Computed values

With DFT-r2SCAN, we obtain for ordered Ta$_{0.75}$Nb$_{0.25}$ [Cmcm] a computed electronic band gap of 0.0 eV.
Calculations on the sodium nickel scandium fluoride NaNiScF$_{6}$ [P$\bar{3}$1c] with DFT-HSE06 yield a computed electronic band gap of 6.6 eV.
With DFT-HSE06, we obtain for the magnesium manganese bromide MgMn$_{2}$Br$_{6}$ [C2/m] a computed electronic band gap of 4.3 eV.
Calculations on the tin vanadium oxide SnV$_{3}$O$_{8}$ [Cm] with DFT-HSE06 yield a computed electronic band gap of 1.3 eV.
With DFT-HSE06, we obtain for the bismuth iron oxide Bi$_{2}$Fe$_{2}$O$_{7}$ [Fd$\bar{3}$m] a computed electronic band gap of 0.0 eV.
With DFT-HSE06, we obtain for CdCr$_{2}$(P$_{2}$O$_{7}$)$_{2}$ [P$\bar{1}$] a computed electronic band gap of 4.3 eV.
With DFT-HSE06, we obtain for BiSbCl [C2/m] a computed electronic band gap of 0.8 eV.
With DFT-HSE06, we obtain for the potassium thorium selenide K$_{2}$ThSe$_{3}$ [C2/m] a computed electronic band gap of 3.5 eV.
Calculations on the magnesium hafnium vanadium oxide Mg$_{2}$HfVO$_{6}$ [P1] with DFT-HSE06 yield a computed electronic band gap of 2.9 eV.
Calculations on the lead tin telluride PbSnTe$_{2}$ [R3m] with DFT-HSE06 yield a computed electronic band gap of 0.5 eV.
Calculations on Ba4Nb2O9 [P-3m1] with DFT-HSE06 yield a computed electronic band gap of 4.5 eV.
Calculations on NbRhAs [Pnma] with DFT-r2SCAN yield a computed electronic band gap of 0.0 eV.